{"compound": "rhombohedral Sb", "space_group": "R-3m", "method": "r2SCAN+rVV10", "density ρ [g cm⁻³]": 6.59, "energy above the convex hull of competing phases [meV atom⁻¹]": 0, "atomisation energy per atom [eV/atom]": 2.80, "density of states at the Fermi energy [per eV per atom]": 0.07, "experimental value": "density = 6.7 g/cm³ (rhombohedral, 293 K), cohesive energy = 2.75 eV per atom (experimental)"}
{"compound": "ZnTi", "space_group": "P4/mmm", "method": "r2SCAN meta-GGA", "density ρ [g cm⁻³]": 6.12, "energy above the convex hull of competing phases [meV atom⁻¹]": -22, "atomisation energy per atom [eV/atom]": 3.34, "density of states at the Fermi energy [per eV per atom]": 0.50}
{"compound": "In2Ge2O7", "space_group": "Fd-3m", "method": "r2SCAN meta-GGA", "density ρ [g cm⁻³]": 7.00, "energy above the convex hull of competing phases [meV atom⁻¹]": -8, "atomisation energy per atom [eV/atom]": 4.79}
{"compound": "Ni7Co4Fe", "space_group": "P-1", "method": "r2SCAN meta-GGA", "density ρ [g cm⁻³]": 9.09, "energy above the convex hull of competing phases [meV atom⁻¹]": 31, "atomisation energy per atom [eV/atom]": 4.71, "density of states at the Fermi energy [per eV per atom]": 0.79}